Q: What does rev-vdW-DF2 give for the reaction NiCp(NO)* → Ni(cyclo[CCHCHCHCH])(NO)* + H* on Al/Ni-terminated NiAl(110) precovered with 12.8 Al per nm² (0.94 nm² cell) (remark: this method missed its lab check on clean surfaces' barriers; the surface itself rearranges; the barrier may be too low, as DFT didn't follow the whole path)?
A: The E<sub>TS</sub> − E<sub>IS</sub>, with the adsorbed reactant as initial state is 1.63 eV and the apparent activation energy relative to the gas-phase reactant is -1.67 eV.